Calculated properties

isolated neutral Al–V diatomic system, projectile: Al, target: V at rest, energy: lab frame, scattering: classical, potential: repulsive part, state: lowest found; scalar-relativistic r2SCAN (remark: not checked against measurements); nuclear stopping cross section (at 153 eV): 214 eV Å²; nuclear stopping cross section (at 459 eV): 363 eV Å²; nuclear stopping cross section (at 1530 eV): 535 eV Å²; nuclear stopping cross section (at 4589 eV): 721 eV Å²